Computed values

Calculations on Bi2 O14 Pb1 Se2 Te1 (P-31c, trigonal) with r²SCAN+rVV10 yield a volume per atom of 16 Å³/atom.

With HSE06+TS (on r²SCAN+rVV10's structures), we obtain for H3 Li1 O6 Sn2 (Cm, monoclinic) (scheme: MBD-FI, parts: layers) (remark: unreliable with an alkali metal) a HSE06+TS exfoliation energy of 92.6 meV/Å^2.

Calculations on ruthenium tetraoxide (I-43m, cubic) with r2SCAN meta-GGA yield a shear elastic modulus of 3 GPa and a Young's modulus E of 9 GPa.

Calculations on Au8 Ge8 La1 Sc7 (P3m1, trigonal) with r2SCAN meta-GGA yield a magnetic moment of 0.0 Bohr magnetons per atom.

With r2SCAN meta-GGA, we obtain for C10 Ta5 W4 (P-1, triclinic) a magnetic moment of 0.0 Bohr magnetons per atom.

With HSE06 hybrid DFT, we obtain for Bi2 Hg1 O4 (C2/m, monoclinic) a computed bandgap energy of 2.7 eV.

With HSE06 hybrid DFT, we obtain for Na2SrGeSb2(PO4)6 (C2/c) a computed direct gap Eg^dir of 5.30 eV.

Calculations on Nb1 O7 P1 Ti1 (Pc, monoclinic) with HSEsol yield a magnetic moment of 0.0 Bohr magnetons per atom.

Calculations on a (210)-oriented surface of potassium tetrahydridozincate (Pnma, orthorhombic) with r2SCAN meta-GGA yield a surface energy of 0.3 J/m2.

With r²SCAN+U, we obtain for Cd1 Cu15 La1 O64 Sr39 (P1, triclinic) a crystallographic density Dx of 5.49 g/cc and a formation energy with respect to competing phases of 51 meV per atom.

With the study of adsorption in BEEF-vdW (on RPBE's structures), we obtain for a (111)-oriented surface of Al6 Re1 (Cmcm, orthorhombic) (slab: large) a Bayesian error estimate σ for the adsorption energy of chlorine (BEEF-vdW) of 0.17 eV, a standard deviation σ_BEEF of the binding energy of adsorbed OH of 0.26 eV and a standard deviation of E_ads(Cl) − E_ads(OH) over the BEEF-vdW ensemble of 0.14 eV.

Calculations on Al1 B3 C3 N2 (Aem2, orthorhombic) with r2SCAN meta-GGA yield a formation energy per atom of -0.4 eV atom⁻¹.